DFT results

formula, symmetry, system, method, remark, result
α-quartz SiO2, P3221, "N on O's site next to interstitial Li, charge -1, spin 1/2, about C1 symmetry, nucleus: O with 2 Si at 1.60 to 1.74 Å and 1 Li at 1.85 Å, 1.74 Å from the atom with the most spin", HSE06, this charge is never the stable one, net p spin on the atom (in its PAW sphere) 0.060 electrons
water-induced Ga–As bond scission in aqueous Ga(OH)2(H2O)-AsH2 (a molecular model of GaAs), -, "hydrolysis in pure water, 3 additional explicit water molecules", ωB97M-V/C-PCM//B3LYP-D4, "this method missed its lab check; the metal has fewer neighbors than in many solids, so may react far more easily than its film; the metal may hold too few waters; ωB97M-V's barriers on metals are below measured ones", "Gibbs energy barrier at 25 °C (largest rise from the reactants or any minimum reached first) 90.3 kJ/mol; log10 of the Eyring rate per bond in s⁻¹ (25 °C, in pure water) -3.0"